First-principles data

With DFT (r2SCAN), we obtain for Cs2Rb2RhO4 (C2/m) an effective mass of holes in the b direction of 11 m₀ and a mh* at 12° from [101] of 22 m₀.
With DFT (r2SCAN), we obtain for orthorhombic Gd2ZrO5 (No. 63) an effective mass of holes in the c direction of 1.4 m₀, a hole effective mass along the a axis of 3.2 m₀ and an effective mass of holes in the b direction of 4.2 m₀.
Calculations on triclinic Cs2Pu3O8(TeO3)2 (No. 2) with DFT (r2SCAN) yield a hole effective mass along the a axis of 2.2 m₀.
Calculations on Pb4Sn3WO13 (R3m) with DFT (r2SCAN) yield a mh* (ab plane) of 1.9 m₀.
With r²SCAN+U, we obtain for YbMnF5 (C2/c) an effective mass of holes in the c direction of 2.1 m₀, a hole effective mass along a* of 7.5 m₀ and an effective mass of holes in the b direction of 12 m₀.
With r²SCAN+U, we obtain for MnTaO5 (Pnma) an effective mass of holes in the b direction of 2.4 m₀, a hole effective mass along the a axis of 6.1 m₀ and an effective mass of holes in the c direction of 12 m₀.
With r²SCAN+rVV10, we obtain for Sr2InSbS5 (Cmc21) a hole effective mass along the a axis of 0.42 m₀, an effective mass of holes in the c direction of 0.62 m₀ and an effective mass of holes in the b direction of 1.5 m₀.
Calculations on hexagonal Ba3Ca3As2P4 (No. 189) with r²SCAN+rVV10 yield a mh* (ab plane) of 1.0 m₀ and an effective mass of holes in the c direction of 0.53 m₀.
With DFT (r2SCAN), we obtain for La2Fe2S5 (Cmc21) a hole effective mass along the a axis of 0.64 m₀, an effective mass of holes in the c direction of 6.7 m₀ and an effective mass of holes in the b direction of 18 m₀.
Calculations on RbK2LiCl4 (Cmcm) with r²SCAN+rVV10 yield a hole effective mass along the a axis of 2.4 m₀ and an effective mass of holes in the b direction of 42 m₀.
With r²SCAN+rVV10, we obtain for RbPbInCl6 (P-31c) a mh* (ab plane) of 15 m₀ and an effective mass of holes in the c direction of 28 m₀.
Calculations on orthorhombic SrTe2 (No. 62) with r²SCAN+rVV10 yield an effective mass of holes in the b direction of 0.22 m₀, a hole effective mass along the a axis of 0.95 m₀ and an effective mass of holes in the c direction of 1.1 m₀.
With r²SCAN+U, we obtain for monoclinic Fe15O16 (No. 12) a mh* along [101] of 5.1 m₀.
Calculations on monoclinic Th2NpN5 (No. 15) with DFT (r2SCAN) yield an effective mass of holes in the b direction of 0.81 m₀, a mh* (7° from a) of 1.6 m₀ and a valence-band hole effective mass at an angle of 7° to the reciprocal axis c* of 6.8 m₀.
With r²SCAN+U+rVV10, we obtain for hexagonal KCoI3 (No. 194) a mh* (ab plane) of 0.93 m₀ and an effective mass of holes in the c direction of 1.6 m₀.
Calculations on monoclinic K2Mn3Br8 (No. 12) with r²SCAN+U+rVV10 yield an effective mass of holes in the c direction of 7.9 m₀ and an effective mass of holes in the b direction of 12 m₀.
With DFT (r2SCAN), we obtain for monoclinic Ca3Pm2UN6 (No. 12) a mh* at 8° from [10−1] of 3.3 m₀, a mh* at 9° from [101] of 3.9 m₀ and an effective mass of holes in the b direction of 4.7 m₀.
With DFT (r2SCAN), we obtain for orthorhombic CsMgInF6 (No. 74) a hole effective mass along the a axis of 4.5 m₀, an effective mass of holes in the b direction of 21 m₀ and an effective mass of holes in the c direction of 23 m₀.
Calculations on C26H34N4O10 (P-1) with r²SCAN+rVV10 yield an effective mass of holes in the b direction of 19 m₀.
Calculations on triclinic Sr5La3Mn4W4O24 (No. 1) with r²SCAN+U yield a mh* at 7° from [110] of 5.5 m₀, a mh* at 15° from [101] of 6.8 m₀ and a mh* at 7° from [011] of 20 m₀.
Calculations on tetragonal Mg2SiTe4 (No. 121) with r²SCAN+rVV10 yield a mh* (ab plane) of 1.1 m₀ and an effective mass of holes in the c direction of 1.8 m₀.
With DFT (r2SCAN), we obtain for monoclinic Na3TbBi2S6 (No. 12) a mh* (2° from a) of 0.38 m₀, an effective mass of holes in the b direction of 0.81 m₀ and a valence-band hole effective mass at an angle of 2° to the reciprocal axis c* of 2.1 m₀.
Calculations on monoclinic BiScGeO5 (No. 15) with DFT (r2SCAN) yield an effective mass of holes in the b direction of 0.94 m₀, a hole effective mass at 16 degrees from the direction perpendicular to the bc plane of 1.5 m₀ and an effective hole mass along a direction tilted 16° from the c axis of 4.6 m₀.
With r²SCAN+U, we obtain for FeP3O9 (P212121) a hole effective mass along the a axis of 12 m₀, an effective mass of holes in the b direction of 17 m₀ and an effective mass of holes in the c direction of 31 m₀.
With r²SCAN+rVV10, we obtain for triclinic C19H13ClN2 (No. 2) a mh* at 20° from [111] of 10 m₀, a mh* (22° from a) of 16 m₀ and a mh* at 8° from [01−1] of 30 m₀.
Calculations on trigonal HgGeSe (No. 156) with r²SCAN+rVV10 yield a mh* (ab plane) of 2.3 m₀ and an effective mass of holes in the c direction of 0.10 m₀.
Calculations on tetragonal Sr4GeSe5 (No. 79) with r²SCAN+rVV10 yield a mh* (ab plane) of 2.2 m₀ and an effective mass of holes in the c direction of 1.3 m₀.
Calculations on AgSnSbSe3 (P21/m) with r²SCAN+rVV10 yield an effective mass of holes in the b direction of 0.37 m₀, a mh* at 11° from [10−1] of 0.41 m₀ and a mh* at 6° from [101] of 0.69 m₀.
Calculations on monoclinic CuHg(SeO3)2 (No. 14) with DFT (r2SCAN) yield an effective hole mass along a direction tilted 2° from the c axis of 6.9 m₀ and an effective mass of holes in the b direction of 12 m₀.
With DFT (r2SCAN), we obtain for orthorhombic CsGd2F7 (No. 65) a hole effective mass along the a axis of 3.7 m₀.
With DFT (r2SCAN), we obtain for Ruddlesden–Popper NaSmTiO4 (No. 129) a mh* (ab plane) of 3.6 m₀ and an effective mass of holes in the c direction of 27 m₀.
Calculations on orthorhombic LiSr2TaN3F (No. 61) with DFT (r2SCAN) yield a hole effective mass along the a axis of 2.6 m₀, an effective mass of holes in the b direction of 6.9 m₀ and an effective mass of holes in the c direction of 10 m₀.